Relaxed structures from a DFT study of atomic I adsorbed on Rh(111) precovered with 1.3 hfac per nm²

They can include metastable forms and reference structures, such as a clean host or a free molecule. Learned potentials proposed many of the starting structures, and made any amorphous part.

A slab (C10F12H2IO4Rh100), relaxed in rev-vdW-DF2 with the first 50 atoms held:
129
Lattice="13.4753 0 0 -6.7377 11.67 0 0 0 25" pbc="T T F"
Rh 0 1.556 6
Rh 2.695 1.556 6
Rh 5.39 1.556 6
Rh 8.085 1.556 6
Rh 10.78 1.556 6
Rh -1.347 3.89 6
Rh 1.348 3.89 6
Rh 4.043 3.89 6
Rh 6.738 3.89 6
Rh 9.433 3.89 6
Rh -2.695 6.224 6
Rh 0 6.224 6
Rh 2.695 6.224 6
Rh 5.39 6.224 6
Rh 8.085 6.224 6
Rh -4.043 8.558 6
Rh -1.347 8.558 6
Rh 1.348 8.558 6
Rh 4.043 8.558 6
Rh 6.738 8.558 6
Rh -5.39 10.892 6
Rh -2.695 10.892 6
Rh 0 10.892 6
Rh 2.695 10.892 6
Rh 5.39 10.892 6
Rh 1.348 0.778 8.2
Rh 4.043 0.778 8.2
Rh 6.738 0.778 8.2
Rh 9.433 0.778 8.2
Rh 12.128 0.778 8.2
Rh 0 3.112 8.2
Rh 2.695 3.112 8.2
Rh 5.39 3.112 8.2
Rh 8.085 3.112 8.2
Rh 10.78 3.112 8.2
Rh -1.347 5.446 8.2
Rh 1.348 5.446 8.2
Rh 4.043 5.446 8.2
Rh 6.738 5.446 8.2
Rh 9.433 5.446 8.2
Rh -2.695 7.78 8.2
Rh 0 7.78 8.2
Rh 2.695 7.78 8.2
Rh 5.39 7.78 8.2
Rh 8.085 7.78 8.2
Rh -4.043 10.114 8.2
Rh -1.347 10.114 8.2
Rh 1.348 10.114 8.2
Rh 4.043 10.114 8.2
Rh 6.738 10.114 8.2
Rh 1.351 2.329 10.345
Rh -0.008 4.668 10.348
Rh 2.698 4.67 10.346
Rh -1.353 6.999 10.35
Rh -2.702 9.333 10.348
Rh 5.389 0.003 10.363
Rh 8.086 0.002 10.364
Rh -1.336 2.318 10.386
Rh 4.023 2.316 10.413
Rh 6.737 2.333 10.366
Rh 9.433 2.338 10.401
Rh 5.397 4.671 10.352
Rh 8.085 4.673 10.372
Rh 10.758 4.653 10.368
Rh 1.343 7.01 10.351
Rh 4.055 7.01 10.354
Rh 6.762 7.001 10.423
Rh 9.429 6.995 10.362
Rh -0.033 9.331 10.409
Rh 2.694 9.341 10.355
Rh 5.402 9.338 10.376
Rh 8.078 9.31 10.4
Rh -4.047 11.662 10.355
Rh 4.065 11.654 10.391
Rh 6.738 11.659 10.361
Rh 10.795 1.557 12.521
Rh -1.338 3.914 12.516
Rh 4.029 3.922 12.522
Rh 6.703 3.914 12.516
Rh 1.352 3.951 12.506
Rh -2.653 6.206 12.547
Rh 0.023 6.227 12.512
Rh 2.699 6.239 12.519
Rh 5.365 6.222 12.525
Rh 4.009 8.549 12.516
Rh -4.028 8.625 12.538
Rh 1.338 8.55 12.52
Rh -2.692 10.924 12.508
Rh 2.711 10.879 12.526
Rh 0 1.647 12.551
Rh 2.662 1.587 12.599
Rh 5.341 1.593 12.567
Rh 8.121 1.568 12.554
Rh 9.441 3.891 12.59
Rh -1.371 8.559 12.6
Rh 6.738 8.567 12.576
Rh -5.366 10.901 12.553
Rh 0.013 10.854 12.559
Rh 8.102 6.222 12.748
Rh 5.401 10.912 12.765
O 1.24 1.313 14.246
O -2.78 8.282 14.25
C -2.994 6.919 14.465
C -5.696 11.616 14.473
O 9.099 4.183 14.574
O 6.44 8.874 14.566
I 6.749 0.757 14.691
C 9.022 6.635 14.662
C 6.324 11.319 14.678
C 8.452 5.321 14.763
C 5.766 9.998 14.757
H 8.456 7.449 15.132
H 12.501 0.451 15.176
F 6.477 4.084 15.334
F 3.823 8.713 15.325
F -3.458 11.452 15.34
F -0.782 6.862 15.393
C -2.055 6.425 15.581
C -4.762 11.17 15.612
F -2.013 5.083 15.686
C 7.24 5.156 15.694
F 6.435 6.234 15.726
C 4.552 9.804 15.678
F 3.715 10.871 15.691
F -4.847 9.855 15.883
F 1.661 0.17 16.75
F -2.468 6.916 16.778
F 4.977 9.605 16.945
F 7.674 4.922 16.954

A slab (C10F12H2IO4Rh100), relaxed in rev-vdW-DF2 with the first 50 atoms held:
129
Lattice="13.4753 0 0 -6.7377 11.67 0 0 0 25" pbc="T T F"
Rh 0 1.556 6
Rh 2.695 1.556 6
Rh 5.39 1.556 6
Rh 8.085 1.556 6
Rh 10.78 1.556 6
Rh -1.347 3.89 6
Rh 1.348 3.89 6
Rh 4.043 3.89 6
Rh 6.738 3.89 6
Rh 9.433 3.89 6
Rh -2.695 6.224 6
Rh 0 6.224 6
Rh 2.695 6.224 6
Rh 5.39 6.224 6
Rh 8.085 6.224 6
Rh -4.043 8.558 6
Rh -1.347 8.558 6
Rh 1.348 8.558 6
Rh 4.043 8.558 6
Rh 6.738 8.558 6
Rh -5.39 10.892 6
Rh -2.695 10.892 6
Rh 0 10.892 6
Rh 2.695 10.892 6
Rh 5.39 10.892 6
Rh 1.348 0.778 8.2
Rh 4.043 0.778 8.2
Rh 6.738 0.778 8.2
Rh 9.433 0.778 8.2
Rh 12.128 0.778 8.2
Rh 0 3.112 8.2
Rh 2.695 3.112 8.2
Rh 5.39 3.112 8.2
Rh 8.085 3.112 8.2
Rh 10.78 3.112 8.2
Rh -1.347 5.446 8.2
Rh 1.348 5.446 8.2
Rh 4.043 5.446 8.2
Rh 6.738 5.446 8.2
Rh 9.433 5.446 8.2
Rh -2.695 7.78 8.2
Rh 0 7.78 8.2
Rh 2.695 7.78 8.2
Rh 5.39 7.78 8.2
Rh 8.085 7.78 8.2
Rh -4.043 10.114 8.2
Rh -1.347 10.114 8.2
Rh 1.348 10.114 8.2
Rh 4.043 10.114 8.2
Rh 6.738 10.114 8.2
Rh -4.041 6.998 10.344
Rh -5.392 9.337 10.343
Rh 5.392 0.001 10.364
Rh 8.088 0.002 10.425
Rh 13.469 -0.001 10.351
Rh 1.346 2.332 10.352
Rh 4.045 2.331 10.357
Rh 6.739 2.338 10.375
Rh 9.409 2.318 10.376
Rh 12.114 2.324 10.351
Rh -0.002 4.668 10.351
Rh 2.708 4.675 10.355
Rh 5.415 4.665 10.394
Rh 8.083 4.662 10.358
Rh 10.776 4.662 10.351
Rh -1.375 6.991 10.411
Rh 1.348 7.003 10.354
Rh 4.051 7.023 10.397
Rh 6.746 7.006 10.419
Rh -2.689 9.339 10.355
Rh 0.003 9.337 10.363
Rh 2.702 9.333 10.373
Rh 5.383 9.335 10.36
Rh -4.066 11.654 10.411
Rh 4.017 11.656 10.373
Rh 0.008 1.591 12.516
Rh 2.675 1.569 12.525
Rh 5.356 1.586 12.516
Rh 10.802 1.568 12.52
Rh -1.318 3.879 12.514
Rh 1.361 3.899 12.526
Rh 4.025 3.897 12.528
Rh 0 6.199 12.521
Rh 2.693 6.205 12.53
Rh 5.391 6.223 12.529
Rh 8.102 6.278 12.544
Rh 1.353 8.512 12.511
Rh 6.791 8.549 12.537
Rh -4.021 8.575 12.495
Rh 0.021 10.904 12.543
Rh 8.086 1.572 12.591
Rh 9.477 3.869 12.55
Rh -2.707 6.216 12.596
Rh -1.335 8.513 12.558
Rh -5.406 10.882 12.593
Rh -2.727 10.93 12.558
Rh 2.71 10.884 12.586
Rh 5.394 10.948 12.554
Rh 6.749 3.909 12.761
Rh 4.063 8.557 12.757
O 9.349 5.945 14.248
O 7.125 9.791 14.25
C 9.14 4.58 14.466
C 5.839 10.293 14.467
O 7.707 1.847 14.574
O 2.755 10.418 14.568
C 7.682 4.302 14.669
C 4.868 9.169 14.666
I -1.371 10.106 14.69
C 7.088 2.998 14.77
C 3.442 9.307 14.766
H 7.141 5.118 15.165
H 5.303 8.292 15.162
F 0.12 0.593 15.386
F 5.081 1.821 15.363
F -2.116 4.476 15.377
F 1.418 8.157 15.355
C 10.072 4.093 15.588
C 5.881 11.341 15.591
F 11.456 0.327 15.738
F 10.058 2.758 15.735
C 5.875 2.87 15.707
F 5.099 3.979 15.73
F 3.296 7.097 15.731
C 2.723 8.323 15.703
F 9.689 4.641 16.772
F 6.16 10.73 16.774
F 6.304 2.645 16.969
F 2.738 8.811 16.963

A slab (C10F12H2IO4Rh100), relaxed in rev-vdW-DF2 with the first 50 atoms held:
129
Lattice="13.4753 0 0 -6.7377 11.67 0 0 0 25" pbc="T T F"
Rh 0 1.556 6
Rh 2.695 1.556 6
Rh 5.39 1.556 6
Rh 8.085 1.556 6
Rh 10.78 1.556 6
Rh -1.347 3.89 6
Rh 1.348 3.89 6
Rh 4.043 3.89 6
Rh 6.738 3.89 6
Rh 9.433 3.89 6
Rh -2.695 6.224 6
Rh 0 6.224 6
Rh 2.695 6.224 6
Rh 5.39 6.224 6
Rh 8.085 6.224 6
Rh -4.043 8.558 6
Rh -1.347 8.558 6
Rh 1.348 8.558 6
Rh 4.043 8.558 6
Rh 6.738 8.558 6
Rh -5.39 10.892 6
Rh -2.695 10.892 6
Rh 0 10.892 6
Rh 2.695 10.892 6
Rh 5.39 10.892 6
Rh 1.348 0.778 8.2
Rh 4.043 0.778 8.2
Rh 6.738 0.778 8.2
Rh 9.433 0.778 8.2
Rh 12.128 0.778 8.2
Rh 0 3.112 8.2
Rh 2.695 3.112 8.2
Rh 5.39 3.112 8.2
Rh 8.085 3.112 8.2
Rh 10.78 3.112 8.2
Rh -1.347 5.446 8.2
Rh 1.348 5.446 8.2
Rh 4.043 5.446 8.2
Rh 6.738 5.446 8.2
Rh 9.433 5.446 8.2
Rh -2.695 7.78 8.2
Rh 0 7.78 8.2
Rh 2.695 7.78 8.2
Rh 5.39 7.78 8.2
Rh 8.085 7.78 8.2
Rh -4.043 10.114 8.2
Rh -1.347 10.114 8.2
Rh 1.348 10.114 8.2
Rh 4.043 10.114 8.2
Rh 6.738 10.114 8.2
Rh -1.347 6.993 10.349
Rh -2.703 9.329 10.345
Rh 5.385 0.002 10.351
Rh 8.092 0.001 10.352
Rh -1.332 2.318 10.388
Rh 1.345 2.338 10.355
Rh 4.012 2.328 10.408
Rh 6.735 2.338 10.352
Rh 9.441 2.342 10.384
Rh -0.002 4.664 10.36
Rh 2.698 4.673 10.354
Rh 5.389 4.669 10.363
Rh 8.086 4.672 10.37
Rh 10.764 4.654 10.367
Rh 1.353 7.005 10.364
Rh 4.049 7.008 10.369
Rh 6.756 6.995 10.421
Rh 9.429 6.994 10.361
Rh -0.031 9.321 10.395
Rh 2.695 9.338 10.353
Rh 5.401 9.336 10.376
Rh 8.079 9.308 10.398
Rh -4.049 11.667 10.352
Rh 4.068 11.653 10.392
Rh 6.738 11.659 10.362
Rh 8.077 1.54 12.52
Rh 5.396 1.554 12.523
Rh 10.782 1.551 12.522
Rh -1.351 3.906 12.518
Rh 6.72 3.872 12.514
Rh -2.656 6.207 12.546
Rh -0.001 6.248 12.504
Rh 5.397 6.23 12.517
Rh -4.023 8.625 12.535
Rh 1.328 8.581 12.521
Rh 4.009 8.573 12.517
Rh -5.364 10.891 12.549
Rh -2.662 10.937 12.506
Rh 0.011 10.913 12.525
Rh 2.682 10.904 12.527
Rh -0.006 1.631 12.553
Rh 2.667 1.553 12.587
Rh 1.324 3.934 12.552
Rh 4.069 3.887 12.567
Rh 9.438 3.876 12.583
Rh 2.698 6.282 12.574
Rh -1.369 8.575 12.601
Rh 6.744 8.564 12.573
Rh 8.107 6.211 12.746
Rh 5.398 10.907 12.768
O 1.243 1.287 14.248
O -2.793 8.279 14.248
C -3 6.916 14.466
C -5.696 11.592 14.475
O 9.14 4.172 14.569
O 6.438 8.852 14.564
I 2.711 4.699 14.71
C 9.018 6.619 14.665
C 6.324 11.297 14.682
C 8.468 5.296 14.756
C 5.767 9.976 14.761
H 8.442 7.425 15.138
H 12.502 0.426 15.185
F 6.543 3.984 15.319
F 3.822 8.69 15.318
F -3.456 11.425 15.334
F -0.783 6.878 15.387
C -2.053 6.43 15.579
C -4.758 11.145 15.609
F -1.996 5.088 15.685
C 7.247 5.097 15.669
F 6.391 6.141 15.662
C 4.554 9.778 15.682
F 3.723 10.844 15.71
F -4.847 9.832 15.886
F 1.668 0.151 16.748
F -2.465 6.917 16.778
F 7.665 4.916 16.942
F 4.984 9.559 16.946

A slab (C10F12H2IO4Rh100), relaxed in rev-vdW-DF2 with the first 50 atoms held:
129
Lattice="13.4753 0 0 -6.7377 11.67 0 0 0 25" pbc="T T F"
Rh 0 1.556 6
Rh 2.695 1.556 6
Rh 5.39 1.556 6
Rh 8.085 1.556 6
Rh 10.78 1.556 6
Rh -1.347 3.89 6
Rh 1.348 3.89 6
Rh 4.043 3.89 6
Rh 6.738 3.89 6
Rh 9.433 3.89 6
Rh -2.695 6.224 6
Rh 0 6.224 6
Rh 2.695 6.224 6
Rh 5.39 6.224 6
Rh 8.085 6.224 6
Rh -4.043 8.558 6
Rh -1.347 8.558 6
Rh 1.348 8.558 6
Rh 4.043 8.558 6
Rh 6.738 8.558 6
Rh -5.39 10.892 6
Rh -2.695 10.892 6
Rh 0 10.892 6
Rh 2.695 10.892 6
Rh 5.39 10.892 6
Rh 1.348 0.778 8.2
Rh 4.043 0.778 8.2
Rh 6.738 0.778 8.2
Rh 9.433 0.778 8.2
Rh 12.128 0.778 8.2
Rh 0 3.112 8.2
Rh 2.695 3.112 8.2
Rh 5.39 3.112 8.2
Rh 8.085 3.112 8.2
Rh 10.78 3.112 8.2
Rh -1.347 5.446 8.2
Rh 1.348 5.446 8.2
Rh 4.043 5.446 8.2
Rh 6.738 5.446 8.2
Rh 9.433 5.446 8.2
Rh -2.695 7.78 8.2
Rh 0 7.78 8.2
Rh 2.695 7.78 8.2
Rh 5.39 7.78 8.2
Rh 8.085 7.78 8.2
Rh -4.043 10.114 8.2
Rh -1.347 10.114 8.2
Rh 1.348 10.114 8.2
Rh 4.043 10.114 8.2
Rh 6.738 10.114 8.2
Rh 0.001 0 10.346
Rh 1.345 2.337 10.349
Rh 4.045 2.334 10.349
Rh 9.427 6.999 10.348
Rh -1.35 2.341 10.369
Rh 6.743 2.335 10.353
Rh 9.454 2.318 10.368
Rh -2.692 4.663 10.359
Rh -0.027 4.66 10.391
Rh 2.692 4.675 10.351
Rh 5.394 4.687 10.386
Rh 8.088 4.662 10.353
Rh -1.365 7 10.4
Rh 1.342 7.001 10.356
Rh 4.052 7.008 10.372
Rh 6.745 6.977 10.412
Rh -2.697 9.339 10.366
Rh 0.003 9.337 10.363
Rh 2.724 9.32 10.391
Rh 5.391 9.328 10.359
Rh 8.083 9.328 10.352
Rh -4.063 11.652 10.413
Rh -1.351 11.663 10.364
Rh 1.352 11.658 10.377
Rh 4.058 11.669 10.408
Rh 0.032 1.606 12.498
Rh 2.703 1.589 12.519
Rh 5.388 1.592 12.523
Rh 8.074 1.564 12.521
Rh 1.361 3.907 12.519
Rh 4.027 3.885 12.522
Rh 6.722 3.872 12.517
Rh 9.393 3.868 12.55
Rh 0.002 6.23 12.523
Rh 2.673 6.215 12.515
Rh -2.699 6.291 12.541
Rh -4.046 8.588 12.508
Rh 1.367 8.551 12.527
Rh 6.772 8.554 12.548
Rh 2.694 10.888 12.522
Rh 5.396 10.961 12.537
Rh 10.764 1.567 12.584
Rh 5.402 6.215 12.587
Rh 8.119 6.224 12.588
Rh -1.321 8.536 12.563
Rh -5.418 10.913 12.597
Rh -2.737 10.936 12.565
Rh 0.042 10.926 12.565
Rh -1.362 3.907 12.754
Rh 4.057 8.567 12.755
O 9.537 5.948 14.249
O 6.636 10.627 14.24
C 9.734 4.583 14.465
C 6.435 9.263 14.469
O 11.124 1.841 14.567
O 5.071 6.519 14.569
C -2.286 4.291 14.674
C 4.978 8.969 14.672
I -1.339 10.139 14.698
C -1.71 2.98 14.763
C 4.414 7.65 14.76
H -1.735 5.099 15.171
H 4.421 9.776 15.165
F 0.283 1.76 15.295
F 2.462 6.382 15.339
F -4.803 9.117 15.34
F 7.506 4.503 15.355
C 8.782 4.099 15.575
C 7.37 8.8 15.599
C -0.482 2.816 15.673
F 8.77 2.758 15.71
F 0.312 3.913 15.7
C 3.196 7.472 15.681
F 2.364 8.544 15.679
F 7.309 7.481 15.828
F 9.165 4.625 16.768
F 7.04 9.435 16.754
F -0.892 2.578 16.94
F 3.617 7.289 16.951
